{"formula": "TaMo2S2Se4", "sg": "P3m1", "xc": "LDA", "remark": "doubtful: it includes the strain energy of another functional's geometry", "formation energy [eV per atom]": -0.9}
{"formula": "thallium lead iodide", "sg": "Pnma", "xc": "r2SCAN", "formation energy [eV per atom]": -0.9}
{"formula": "Pb2Bi2S5", "sg": "P3m1", "case": "P3m1 order with 36% unlike pairs", "xc": "rev-vdW-DF2", "formation energy [eV per atom]": -0.5}
{"formula": "AlAsSe", "sg": "P21/m", "xc": "rev-vdW-DF2", "formation energy [eV per atom]": -0.5}